{"compound": "ordered InAs0.25P0.75", "space_group": "Amm2", "method": "DFT-HSE06", "κL along the highest-κL direction (BTE, HSE06, 300 K) [W m⁻¹ K⁻¹]": 43.62}
{"compound": "MgZn2Te3", "space_group": "Cc", "method": "DFT-HSE06", "κL along the highest-κL direction (BTE, HSE06, 300 K) [W m⁻¹ K⁻¹]": 12.78}
{"compound": "BeZnSi2N4", "space_group": "I-4", "method": "DFT-HSE06", "κL along the highest-κL direction (BTE, HSE06, 300 K) [W m⁻¹ K⁻¹]": 62.18}
{"compound": "baddeleyite-type niobium(V) oxynitride", "system": "temperature: 300", "method": "DFT-HSE06", "κL along the highest-κL direction (BTE, HSE06, 300 K) [W m⁻¹ K⁻¹]": 21.22, "directionally averaged lattice thermal conductivity κL of the isotopically pure crystal at 300 K from the HSE06 phonon BTE [W m⁻¹ K⁻¹]": 20.58, "four-phonon scattering rate normalized to the total rate for heat-carrying phonons at 300 K (BTE at the HSE06 level) [%]": 2.4, "HSE06 BTE mean free path Λ50 at 50% thermal conductivity accumulation at 300 K [nm]": 53.3, "κph(300 K) along a from HSE06 Boltzmann transport calculations [W m⁻¹ K⁻¹]": 20.08, "κL along b at 300 K (BTE, HSE06) [W m⁻¹ K⁻¹]": 21.22}
{"compound": "lithium metahafnate", "space_group": "Cmmm", "method": "DFT-HSE06", "κL along the highest-κL direction (BTE, HSE06, 300 K) [W m⁻¹ K⁻¹]": 17.82}
{"compound": "BeZn3Te4", "space_group": "P-43m", "system": "temperature: 300", "method": "DFT-HSE06", "κL along the highest-κL direction (BTE, HSE06, 300 K) [W m⁻¹ K⁻¹]": 15.05, "directionally averaged lattice thermal conductivity κL of the isotopically pure crystal at 300 K from the HSE06 phonon BTE [W m⁻¹ K⁻¹]": 15.84, "four-phonon scattering rate normalized to the total rate for heat-carrying phonons at 300 K (BTE at the HSE06 level) [%]": 13.9, "HSE06 BTE mean free path Λ50 at 50% thermal conductivity accumulation at 300 K [nm]": 202.1, "κph(300 K) along a from HSE06 Boltzmann transport calculations [W m⁻¹ K⁻¹]": 15.05, "κL along b at 300 K (BTE, HSE06) [W m⁻¹ K⁻¹]": 15.05}
{"compound": "V2TiO6", "space_group": "Cm", "system": "temperature: 300", "method": "DFT-HSE06", "remark": "without scattering by spins", "κL along the highest-κL direction (BTE, HSE06, 300 K) [W m⁻¹ K⁻¹]": 9.87, "directionally averaged lattice thermal conductivity κL of the isotopically pure crystal at 300 K from the HSE06 phonon BTE [W m⁻¹ K⁻¹]": 8.25, "κph(300 K) along a from HSE06 Boltzmann transport calculations [W m⁻¹ K⁻¹]": 6.63, "κL along b at 300 K (BTE, HSE06) [W m⁻¹ K⁻¹]": 9.87, "c-axis κl at T = 300 K obtained by solving the BTE at the HSE06 level [W m⁻¹ K⁻¹]": 8.95}
{"compound": "ordered Mg0.5Zn0.5S", "space_group": "Pna2_1", "system": "temperature: 300, grain: 20", "method": "DFT-HSE06", "κL along the highest-κL direction (BTE, HSE06, 300 K) [W m⁻¹ K⁻¹]": 13.25, "directionally averaged lattice thermal conductivity κL of the isotopically pure crystal at 300 K from the HSE06 phonon BTE [W m⁻¹ K⁻¹]": 13.12, "four-phonon scattering rate normalized to the total rate for heat-carrying phonons at 300 K (BTE at the HSE06 level) [%]": 8.2, "HSE06 BTE mean free path Λ50 at 50% thermal conductivity accumulation at 300 K [nm]": 171.5, "κph(300 K) along a from HSE06 Boltzmann transport calculations [W m⁻¹ K⁻¹]": 12.10, "κL along b at 300 K (BTE, HSE06) [W m⁻¹ K⁻¹]": 12.70}
{"compound": "CaGa10O16", "space_group": "R3m", "system": "temperature: 300", "method": "DFT-HSE06", "κL along the highest-κL direction (BTE, HSE06, 300 K) [W m⁻¹ K⁻¹]": 5.61, "directionally averaged lattice thermal conductivity κL of the isotopically pure crystal at 300 K from the HSE06 phonon BTE [W m⁻¹ K⁻¹]": 4.53, "four-phonon scattering rate normalized to the total rate for heat-carrying phonons at 300 K (BTE at the HSE06 level) [%]": 9.9, "HSE06 BTE mean free path Λ50 at 50% thermal conductivity accumulation at 300 K [nm]": 37.6, "κph(300 K) along a from HSE06 Boltzmann transport calculations [W m⁻¹ K⁻¹]": 3.97, "κL along b at 300 K (BTE, HSE06) [W m⁻¹ K⁻¹]": 3.97}
{"compound": "CaGeO3 wollastonite", "space_group": "P-1", "method": "DFT-HSE06", "κL along the highest-κL direction (BTE, HSE06, 300 K) [W m⁻¹ K⁻¹]": 3.12}
{"compound": "Ba4Bi2O", "space_group": "I4mm", "system": "temperature: 300", "method": "DFT-HSE06", "κL along the highest-κL direction (BTE, HSE06, 300 K) [W m⁻¹ K⁻¹]": 1.46, "directionally averaged lattice thermal conductivity κL of the isotopically pure crystal at 300 K from the HSE06 phonon BTE [W m⁻¹ K⁻¹]": 1.20, "four-phonon scattering rate normalized to the total rate for heat-carrying phonons at 300 K (BTE at the HSE06 level) [%]": 14.1, "HSE06 BTE mean free path Λ50 at 50% thermal conductivity accumulation at 300 K [nm]": 13.4, "κph(300 K) along a from HSE06 Boltzmann transport calculations [W m⁻¹ K⁻¹]": 1.46, "κL along b at 300 K (BTE, HSE06) [W m⁻¹ K⁻¹]": 1.46}
{"compound": "magnesium hafnate", "space_group": "R-3", "system": "temperature: 300", "method": "DFT-HSE06", "κL along the highest-κL direction (BTE, HSE06, 300 K) [W m⁻¹ K⁻¹]": 8.60, "directionally averaged lattice thermal conductivity κL of the isotopically pure crystal at 300 K from the HSE06 phonon BTE [W m⁻¹ K⁻¹]": 8.57, "four-phonon scattering rate normalized to the total rate for heat-carrying phonons at 300 K (BTE at the HSE06 level) [%]": 4.8, "HSE06 BTE mean free path Λ50 at 50% thermal conductivity accumulation at 300 K [nm]": 71.1, "κph(300 K) along a from HSE06 Boltzmann transport calculations [W m⁻¹ K⁻¹]": 8.60, "κL along b at 300 K (BTE, HSE06) [W m⁻¹ K⁻¹]": 8.60}